In₆Ga₃Sn (R32, rhombohedral) by r2SCAN => E_above_hull 83 meV per atom
Ba₁₂SrAu₆ (Im3̄, cubic) by r2SCAN => EFG Vzz (Au) 20.9 ×10²¹ V/m²
Mg2HgZnSe4 (I-42m) by r2SCAN+rVV10 and r2SCAN => hole-polaron mass m_pol 1.1 mₑ
C2/c SrSiO3(10-1) on Pnma MgB4(100) by r2SCAN+rVV10 with HSE06 band edges (remark: this method missed its lab check) => CBM of SrSiO₃ relative to MgB₄ 0.14 eV
RhPt₂Cu (I4/mmm, tetragonal) by r2SCAN => EFG Vzz (Pt) 2.64 ×10²¹ V/m², EFG asymmetry (Pt) 0.00
Mg3Pd3Zn2 (Immm) by r2SCAN => lowest-energy plasmon 13.98 eV
amorphous Si3N4, C on N's site, mean over sites by HSE06 (remark: this method failed its lab check in oxides; a learned potential made the glass) => (+1/+2) thermodynamic transition level above the valence band edge 0.10 eV
Hg₂As₃Br (C2/c, monoclinic) by r2SCAN+rVV10 => EFG Vzz (Hg) -54.8 ×10²¹ V/m², EFG asymmetry (Hg) 0.12, Hg NQCC (absolute value) 513 MHz, highest zero-field quadrupole resonance frequency of the Hg nuclei 257 MHz
Fm-3m ThN(111) on P21/c Co2Al9(101) by r2SCAN+rVV10 (remark: the work of separation and contact potential missed their lab checks) => contact potential -0.58 eV
Sr₆PdAu₂ (Pnnm, orthorhombic) by r2SCAN => Au NQCC (absolute value) 62.8 MHz, highest zero-field quadrupole resonance frequency of the Au nuclei 32.2 MHz
YCu2F8 (I422) by HSE06 => theoretical VBM–CBM gap 0.2 eV
Mn₄CoPt₁₅ (P4/mmm, tetragonal) by r2SCAN+SOC => Co orbital moment for magnetization along the c axis 0.064 μ_B, μ_orb of Co (spins ∥ a) 0.070 μ_B
CsK₂AuO₂ (Pnma, orthorhombic), 197Au Mössbauer effect by r2SCAN => gold quadrupole splitting Δ -6.16 mm/s, EFG Vzz (Au) -58.1 ×10²¹ V/m², EFG asymmetry (Au) 0.00
Ti₅Ga₃ (P6₃/mcm, hexagonal) by r2SCAN => Curie temperature 61 K, spin wave stiffness D 146 meV Å², exchange stiffness constant 0.80 pJ/m
BiAsSe3 (P21/m), holes by r2SCAN+SOC (remark: The undoped crystal's own electrons and holes change the coefficient by 10 μV/K or more up to 10¹⁸ per cm³ at 300 K, up to 10¹⁹ at 600 K and up to 10²⁰ at 900 K, and the second set's often at heavier doping and lower temperature too. Those values hang on the gap, and on giving electrons and holes the same relaxation time. r2SCAN usually makes a gap too narrow. HSE06 gives these bands a gap of 0.30 eV) => thermoelectric power at 900 K and a carrier density of 1e+18 cm⁻³ 34 μV K⁻¹
Ca₃Ni₆Si₂ (Im3̄m, cubic) by r2SCAN => enthalpy of formation -0.4 eV/atom
CaZnOS (P6₃mc, hexagonal), p-type conduction by HSE06+SOC => thermoelectric power at 900 K and a carrier density of 1e+18 cm⁻³ 714 μV K⁻¹, thermoelectric power at 900 K and a carrier density of 1e+19 cm⁻³ 516 μV K⁻¹, thermoelectric power at 900 K and a carrier density of 1e+20 cm⁻³ 321 μV K⁻¹, thermoelectric power at 900 K and a carrier density of 1e+21 cm⁻³ 143 μV K⁻¹
Tl₃Bi₂CrTe₆ (C2/m, monoclinic) by r2SCAN+rVV10 => D(EF) with spin-orbit interaction 0.06 per eV per atom
P-6m2 TaN(10-10) on Pnma CsPbBr3(010) by r2SCAN+rVV10 with HSE06 band edges (remark: this method failed a lab check: a barrier's change between two metals on one substrate) => n-type Schottky barrier height 1.29 eV, p-type Schottky barrier height 0.18 eV
amorphous Hf₁₆.₆₇Si₁₆.₆₇O₆₆.₆₇, Cr_Hf defect by HSE06 (remark: this method missed its lab check; a learned potential made the glass; often inside a band) => σ of the vertical level E − EV over sites, q = -1 → -2 0.43 eV
BiSb₃S₆ (P2₁/m, monoclinic) by r2SCAN+SOC (remark: The undoped crystal's own electrons and holes change the coefficient by 10 μV/K or more up to 10¹⁹ per cm³ at 900 K, and the second set's often at heavier doping and lower temperature too. Those values hang on the gap, and on giving electrons and holes the same relaxation time. r2SCAN usually makes a gap too narrow. HSE06 gives these bands a gap of 1.24 eV) => Seebeck coefficient S of the undoped material at 900 K along the principal axis of lowest conductivity -98 μV K⁻¹
CaGe₄O₉ (C2, monoclinic), Ge_Ca defect by r2SCAN with HSE06 band edges => (0/+2) thermodynamic transition level above the valence band edge 1.90 eV, (0/+2) thermodynamic transition level below the conduction band edge 3.27 eV
La8IrAu2C (P-1), 193Ir Mössbauer spectrum by r2SCAN => iridium quadrupole splitting Δ -7.27 mm/s, EFG Vzz (Ir) -45.9 ×10²¹ V/m², EFG asymmetry (Ir) 0.41
RaNiOsO₆ (P312, trigonal), 189Os Mössbauer effect by r2SCAN => Os Mössbauer quadrupole coupling constant e²qQ -2.57 mm/s, EFG Vzz (Os) -3.61 ×10²¹ V/m², EFG asymmetry (Os) 0.05